| Crystal | Symmetry | System | Functional | Remark | Result |
|---|---|---|---|---|---|
| Ta | Im-3m, no. 229 | free-standing (110) slab, 0.7 nm thick,, thickness: 3 atomic layers, top-side adsorbate: ordered O at 6.5 atoms/nm², temperature: 300 K, transport direction: [001] | DFT (r2SCAN) | not checked against measurements | conductance per unit width in the ballistic limit (Fermi energy shifted by -0.2 eV) 9.58 G₀/nm; conductance per unit width in the ballistic limit (Fermi energy shifted by -0.1 eV) 9.44 G₀/nm; conductance per unit width in the ballistic limit (Fermi energy shifted by +0.1 eV) 10.0 G₀/nm; conductance per unit width in the ballistic limit (Fermi energy shifted by +0.2 eV) 9.86 G₀/nm |
| MoP | P-6m2 | free-standing 1.11 nm thick (0001) film, 7 atomic layers, both faces Mo-terminated, with 5.5 N atoms/nm² adsorbed in an ordered layer on the top face, 300 K, current along [11-20] | PBEsol + non-self-consistent spin-orbit coupling on rescaled r2SCAN geometries | not checked against measurements | G_ball/W 6.61 G₀/nm; Sharvin conductance per unit area 0.463 ×10¹⁵ S/m²; specific ballistic conductance (G/A) divided by its bulk value 0.738; σ/σ_bulk (same constant τ) 0.305; ballistic conductance normalized to the clean-film value in the same crystallographic direction 0.687 |
| TiSi2 | Fddd, no. 70 | free-standing (001) slab, 0.64 nm thick,, axes chosen so that a < b < c, 3-atomic-layer slab, ordered nitrogen overlayer on the upper surface, coverage 5.1 atoms nm⁻², 300 K, current in the [100] direction | PBEsol on rescaled r2SCAN geometries | not checked against measurements | G_ball/W 3.24 G₀/nm; Sharvin conductance per unit area 0.394 ×10¹⁵ S/m²; specific ballistic conductance (G/A) divided by its bulk value 0.586; σ/σ_bulk (same constant τ) 0.338; ballistic conductance normalized to the clean-film value in the same crystallographic direction 0.634 |
| Ir | Fm-3m, no. 225 | free-standing (111) slab, 1.11 nm thick,, thickness: 5 atomic layers, top-side adsorbate: ordered Cl at 7.8 atoms/nm², temperature: 300 K, transport direction: [1-21] | PBEsol on rescaled r2SCAN geometries | not checked against measurements; the adsorbed atoms are so close that they probably repel and overlap | conductance per unit width in the ballistic limit (Fermi energy shifted by -0.2 eV) 21.9 G₀/nm; conductance per unit width in the ballistic limit (Fermi energy shifted by -0.1 eV) 22.6 G₀/nm; conductance per unit width in the ballistic limit (Fermi energy shifted by +0.1 eV) 20.4 G₀/nm; conductance per unit width in the ballistic limit (Fermi energy shifted by +0.2 eV) 21.1 G₀/nm |
| AlIr | Pm-3m, no. 221 | free-standing (110) slab, 0.85 nm thick,, thickness 4 ML, temperature 300 K, current direction [001] | PBEsol on rescaled r2SCAN geometries | not checked against measurements | G_ball/W 9.37 G₀/nm; Sharvin conductance per unit area 0.858 ×10¹⁵ S/m²; specific ballistic conductance (G/A) divided by its bulk value 2.51; σ/σ_bulk (same constant τ) 2.20 |
| Rh | Fm-3m, no. 225 | free-standing (110) slab, 0.67 nm thick,, thickness: 5 atomic layers, top-side adsorbate: ordered F at 9.8 atoms/nm², temperature: 300 K, transport direction: [001] | RPBE on rescaled r2SCAN geometries | not checked against measurements; functionals differ widely on its moments | G_ball/W 8.47 G₀/nm; Sharvin conductance per unit area 0.964 ×10¹⁵ S/m²; specific ballistic conductance (G/A) divided by its bulk value 0.414; σ/σ_bulk (same constant τ) 0.166; ballistic conductance normalized to the clean-film value in the same crystallographic direction 0.621 |
| Os | P6_3/mmc, no. 194 | free-standing (0001) slab, 1.08 nm thick,, thickness 5 ML, temperature 300 K, current direction [1-100] | DFT (r2SCAN) | not checked against measurements | G_ball/W 21.7 G₀/nm; Sharvin conductance per unit area 1.56 ×10¹⁵ S/m²; specific ballistic conductance (G/A) divided by its bulk value 1.38; σ/σ_bulk (same constant τ) 1.08 |
| AlPt | P2_13, no. 198 | free-standing (111) slab, 1.69 nm thick,, asymmetric slab of 24 atomic layers, Pt-terminated top surface cut 0.87 Å above the next Al layer, T = 300 K, transport along [1-21] | DFT (r2SCAN) | not checked against measurements | conductance per unit width in the ballistic limit (Fermi energy shifted by -0.2 eV) 4.69 G₀/nm; conductance per unit width in the ballistic limit (Fermi energy shifted by -0.1 eV) 5.24 G₀/nm; conductance per unit width in the ballistic limit (Fermi energy shifted by +0.1 eV) 4.02 G₀/nm; conductance per unit width in the ballistic limit (Fermi energy shifted by +0.2 eV) 3.69 G₀/nm |